| Compound | Symmetry | System | Method | Volume [Å³ per atom] |
|---|---|---|---|---|
| La<sub>2</sub>AuAgAl<sub>6</sub> | P4mm | under uniaxial strain of -2% in the [010] direction | DFT-PBEsol | 20.4 |
| MgCdTe2 | P3m1 | +3% uniaxial strain along [11-20] | PET-MAD-S 1.6 (machine-learned potential) | 34.8 |